Simulation summary

Pd₄Te₃SeS₄ (P1) by LDA (remark: doubtful: it includes the strain energy of another functional's geometry) -> energy of mixing from PdSeS and PdTeS in the Pca21 structure 20.33 meV/atom